When a Ga atom (bonded to 4 O; 2.85 Å from the defect) at an O vacancy holding two H (charge +2; as one H on metal and a hydroxyl; the missing O was bonded to 2 In and 2 Zn; nearest metals In at 1.9 Å, In at 2.1 Å, Zn at 2.4 Å, Zn at 3.1 Å and Ga at 3.6 Å) in InGaZnO$_{4}$ in a low-density amorphous state at 5.53 g/cm³ is calculated with DFT (r2SCAN) (remark: such values missed their lab check; a learned potential made the glass), the ⁷¹Ga QCC (C_Q) is -15.7 MHz and the asymmetry η$_{Q}$ of the quadrupole coupling tensor is 0.57.